Calculated properties

| compound | space group | case | theory | remark | result |
|---|---|---|---|---|---|
| tantalum borate (TaBO4) | I4_1/amd | - | HSE | - | net magnetic moment 0.00 μB/atom |
| Li3Mn3O8 | P4_332 | - | r²SCAN | - | density 3.94 g/cm³; energy above competing phases 43 meV/atom; cohesive energy 4.72 eV/atom |
| As3Sc5 | Pnma | - | r²SCAN | - | bulk modulus 91 GPa |
| P6PbSn2Zn3 | Fdd2 | - | r²SCAN+rVV10 | - | shear modulus 41 GPa; Young's modulus 104 GPa |
| O6SiTeZn | P4_2nm | - | r²SCAN | - | electronic permittivity by r2SCAN 4.03 |
| Mg2CdF6 | Pbcn | (210) surface | r²SCAN+rVV10 | - | surface energy 0.89 J/m2 |
| Na6SeS5 | P31m | (11-21) surface | r²SCAN+rVV10 | may be polar | surface energy 0.50 J/m2 |
| Hf2V6O19 | I4/m | - | HSE | - | net magnetic moment 0.00 μB/atom |
| CeHf3O8 | P1 | - | HSE | - | computed least direct gap 3.73 eV |
| Cu3Ir8Li4Sb4Sc3Sn6Zr7 | P2 | - | r²SCAN | - | bulk modulus 136 GPa |
| BaHf6N9 | R-3 | - | r²SCAN | - | density 8.81 g/cm³; cohesive energy 6.90 eV/atom; states at Fermi level 0.361 per eV per atom |
| Ba3GaO | Pm-3m | (110) surface | RPBE | - | adsorption energy of whole N2 in RPBE -0.39 eV |